As3Ga2In in P1, neutral Ga-site vacancy (V_Ga) (site 1 of 4), 24-atom host supercell; LDA; computed electronic gap between occupied and empty levels 0.000 eV
AgCu3O2 in R-3m; r²SCAN; average electron effective mass 1.17 m_e
CHfNNb(11-20) surface in R3m, film thickness 4.8 Å; PBEsol (remark: doubtful: it includes the strain energy of another functional's geometry); specific surface energy 3.37 J m-2
B20 AlPt; MEAM (force field); average volume per atom 14.5 Å³/atom
CHf2N in R-3m, Ti substituting for Hf (Ti_Hf), doped with 12.5% titanium; rSCAN; density of states within about 0.4 eV of the Fermi energy 0.231 states/eV per atom
3R-MoSe2 in R3m, sheet, 2 layers; LDA; energy of cleavage 0.21 J m-2
Al2C2Nb3Ti in P3m1, Ge substituting for Al (Ge_Al) (next to 6 Al, 3 Nb and 3 Ti), on 1 of 8 sublattice sites; PBEsol; density of states within about 0.4 eV of the Fermi energy 0.361 states/eV per atom
Co2FeNi3(100) surface in C2/m, film thickness 4.0 Å; PBEsol; net magnetic moment μ 1.41 μB per atom